tetragonal ordered W0.5Mo0.5Pt2 [P4/mmm, No. 123], (110)-oriented surface, 5.8 Å film
functional: HSE06 hybrid DFT
electronic DOS in a window of about ±0.2 eV centered on the Fermi energy: 0.674 states/eV per atom

pseudolyonsite (Cu3O8V2), F on the O site (site 1 of 4), 1 in 16
functional: DFT (PBEsol)
remark: not the ground state; doubtful: two programs disagree under PBEsol
near-EF spin polarization: -43.06 %
net magnetic moment of the simulation cell (spin only): 4.928 μ_B

rhombohedral LaSe8Zr4 [R-3m, No. 166], Ti on the Zr site (site 2 of 2), 1 in 16
functional: DFT (PBEsol)
ΔE_sub: 0.74 eV

SrRhPdP2 [I-4m2]
functional: r2SCAN meta-GGA
electronic DOS in a window of about ±0.4 eV centered on the Fermi energy: 0.567 states/eV per atom

orthorhombic Ir2Rh [Immm, No. 71], (001)-oriented surface, 16.2 Å film
functional: HISS
electronic DOS in a window of about ±0.2 eV centered on the Fermi energy: 0.781 states/eV per atom

monoclinic Cu5Rh [C2/m, No. 12]
functional: DFT (PBEsol)
lowest optical-branch frequency at the BZ center (negative for an imaginary mode): 132.0 cm⁻¹

Mg5Sc4 [I4/mmm], neutral Sc-on-Mg antisite (next to 8 Mg and 4 Sc), 27-atom cell
functional: r2SCAN+rVV10
remark: doubtful: the average over energy may be far from the value at the Fermi level itself, and can even change the other way
electronic DOS in a window of about ±0.4 eV centered on the Fermi energy: 0.997 states/eV per atom

V4C3 [R-3m]
functional: HSE06 hybrid DFT
remark: doubtful: it includes the strain energy of another functional's geometry
formation energy: -0.64 eV/atom

rhombohedral AsGa2In2N3 [R3m, No. 160], (11-20)-oriented surface, 3.5 Å film
functional: DFT (PBEsol)
calculated Eg: 1.66 eV

triclinic ordered Zn0.5Cd0.5GeAs2 [P1, No. 1]
functional: r2SCAN+rVV10
calculated Eg: 0.30 eV

tetragonal GaGePt2Y [P4/nmm, No. 129]
functional: BEEF-vdW
remark: doubtful: it includes the strain energy of another functional's geometry
formation energy: -0.86 eV/atom

hexagonal CuHf5Pb3 [P63/mcm, No. 193], Sb on the Pb site, 1 in 12
functional: r2SCAN meta-GGA
ΔE_sub: -1.14 eV